First-principles data

At the PBE level, a N atom occupying a C lattice site (NC) (site 4 of 4) in rhombohedral SnSi₅C₆ in R3, no. 146 (sublattice concentration 1/12) shows an a of 5.497 Å, a c of 15.62 Å, an average distance from the impurity site to the 4 nearest atoms of 1.999 Å and a volume change per atom of -0.003 %.
At the r2SCAN+D3(BJ) level, monoclinic ordered Zr₀.₅Ti₀.₅Se₂ in P2/m, no. 10 shows an electronic DOS in a window of about ±0.4 eV centered on the Fermi energy of 0.181 states/eV per atom.
At the PBEsol level, tetragonal ordered W₀.₅Mo₀.₅B in I-4m2, no. 119 shows a formation energy of -0.50 eV/atom.
According to MS2, a neutral missing Zr atom (VZr) in trigonal HfZrTiN₃ in P3m1, no. 156 (24-atom supercell) has an electronic DOS in a window of about ±0.4 eV centered on the Fermi energy of 0.302 states/eV per atom.
According to PBE, tetragonal BaCuNiAs₂(100) surface in I-4m2, no. 119 (4.2-Å-thick slab) has a surface energy of 0.59 J m⁻².
According to PBEsol, rhombohedral ScGaO₃ in R32, no. 155 has a volume of 10.7 A^3/atom.
At the r2SCAN level, RuAl in R-3m shows an electronic DOS in a window of about ±0.4 eV centered on the Fermi energy of 0.722 states/eV per atom.
At the SevenNet-0 (machine-learned potential) level, a neutral Mo vacancy (site 4 of 4) in Nb3Mo5N8 in Pmm2 (32-atom cell, from the pure elements) shows a formation enthalpy of 0.86 eV.
At the PBEsol level, monoclinic GeSi₂N₄(010) surface in P2₁/m, no. 11 (5.9-Å-thick slab) shows a VBM depth below vacuum of 6.23 eV.
According to PBEsol, monoclinic ordered In₀.₇₅Al₀.₂₅N in Pm, no. 6 has a mean separation ⟨d⟩ between indium and its 4 closest neighbors of 2.148 Å.
At the PET-MAD-S 1.6 (machine-learned potential) level, rhombohedral PdPtF₆(11-20) surface in R-3, no. 148 (5.3-Å-thick slab) shows a surface energy of 0.84 J m⁻².
At the PBE+D3(BJ) level, the (10-10) surface of Si2CGe in P63mc (8.8 Å film) (remark: doubtful: it includes the strain energy of another functional's geometry) shows a surface energy of 0.77 J m⁻².
At the SCAN level, a sheet of Pb2Sn2Se5S (remark: doubtful: it includes the strain energy of another functional's geometry) shows a ΔE_mix vs. isostructural 2D PbSnSe₃ and 2D PbSnS₃ of 4.358 meV atom⁻¹.
According to r2SCAN+rVV10, a neutral S-on-W antisite defect (SW) in 2H-WSSe in P6₃mc, no. 186 (24-atom supercell) (remark: doubtful: the moment doesn't fit the electron count, so bands are partly filled on this k-mesh) has a total magnetic moment per cell of 0.500 Bohr magnetons and a maximum local spin moment of 0.061 Bohr magnetons.
At the r2SCAN level, orthorhombic HfTi₂N₃ in Immm, no. 71 shows a calculated energy gap of 0.00 eV.
According to r2SCAN, orthorhombic ordered Mg₀.₈Zn₀.₂O(010) surface in Immm, no. 71 (4.2-Å-thick slab) has a VBM depth below vacuum of 5.16 eV.
According to RPBE, the (11-20) surface of CuPt-ordered In2AsSb in R3m (8.9 Å film) has a VBM depth below vacuum of 4.56 eV.
According to PBEsol, a neutral native C interstitial (Cᵢ) in smithsonite (ZnCO₃) (supercell size: 40 atoms, reference: pure elements) has a formation enthalpy of 4.80 eV.
At the PBE level, tetragonal IrPt₄(001) surface in I4/m, no. 87 (3.9-Å-thick slab) shows an electronic DOS in a window of about ±0.2 eV centered on the Fermi energy of 1.552 states/eV per atom.
At the r2SCAN+rVV10 level, Bi substituting for Ta (next to 3 S and 3 Se) in TaWS2Se2 in P3m1 (1 in 6) shows an electronic DOS in a window of about ±0.4 eV centered on the Fermi energy of 0.290 states/eV per atom.
At the r2SCAN level, a Zr atom occupying a Nb lattice site (ZrNb) in trigonal TiNbAlC in P-3m1, no. 164 (doped with 25% zirconium) shows an electronic DOS in a window of about ±0.4 eV centered on the Fermi energy of 0.331 states/eV per atom.
According to PBE0@PBE, monoclinic AlNO₄(100) surface in P2₁, no. 4 (7.8-Å-thick slab) has a calculated energy gap of 5.02 eV.
According to PBEsol, the (110) surface of zinc-blende GaAs in F-43m (16.3 Å film) has an electron affinity χ of 4.12 eV. In the lab, the (110) surface of GaAs (F-43m) shows an electron affinity of 4.07 eV (single crystal, (110) face, photoelectric threshold minus gap).
According to rSCAN, a 2D sheet of tetragonal SiS₂ in P4₂/nmc, no. 137 (number of layers: 4) has a VBM depth below vacuum of 5.92 eV.
At the PBEsol level, a neutral Cu-on-Ag antisite defect (CuAg) in trigonal AgCuAl₃ in P3m1, no. 156 (30-atom supercell) shows an electronic DOS in a window of about ±0.4 eV centered on the Fermi energy of 0.302 states/eV per atom.
According to HSE06@PBE, α-cristobalite SiO₂(100) surface (10.1-Å-thick slab) has a calculated energy gap of 4.25 eV. As measured, bulk SiO2 (hexagonal, P3121) has a band gap of 8.9 eV (direct).
According to PBEsol, C substituting for N in a sheet of BN (1 in 16) has a VBM depth below vacuum of 5.56 eV.
According to PBE, cubic NaTl(110) surface in Pm-3m, no. 221 (8.1-Å-thick slab) has an electronic DOS in a window of about ±0.2 eV centered on the Fermi energy of 0.636 states/eV per atom.
At the r2SCAN level, triclinic ScTaO₄(010) surface in P-1, no. 2 (15.3-Å-thick slab) shows a mean nearest-neighbour (NN) spacing of 1.972 Å, a slab thickness between the outermost nuclei of 14.32 Å and a shortest interatomic distance of 1.892 Å.
According to PBE, tetragonal Co₂Cu in I4/mmm, no. 139 has an electronic DOS in a window of about ±0.4 eV centered on the Fermi energy of 0.984 states/eV per atom, a spin polarization near the Fermi level of -62.85 % and a maximum local spin moment of 1.645 Bohr magnetons.
According to GFN1-xTB (tight binding), tetragonal In₂AlP₂As in I-4m2, no. 119 has a volume of 24.8 A^3/atom.
According to PBEsol, hexagonal PdAu(11-20) surface in P-6m2, no. 187 (4.2-Å-thick slab) has a mean nearest-neighbour (NN) spacing of 2.671 Å, a slab thickness between the outermost nuclei of 2.750 Å and a shortest interatomic distance of 2.558 Å.